Simulation summary

Compound, Space group, Functional, Remark, Enthalpy of formation [eV atom⁻¹]
NbWSe2Te2, P3m1, rev-vdW-DF2, -, -0.5
BaPb3SeS3, I4/mmm, SevenNet-0 (machine-learned potential), -, -0.9
Pd10Sn2TeSe3, Amm2, r2SCAN+D3(BJ), -, -0.4
pyrite-type GeN2, -, rev-vdW-DF2, -, 0.1
thallium rhenium bromide Tl2ReBr6, C2/m, r2SCAN+rVV10, not the ground state, -0.9
Ta3NbV6Si6, Amm2, hybrid DFT (HSE06), -, -0.7
Cs2MoOF5, I4mm, hybrid DFT (HSE06), -, -2.8
Nb2Fe intermetallic, I4/mmm, PET-OMat-S (machine-learned potential), -, 0.0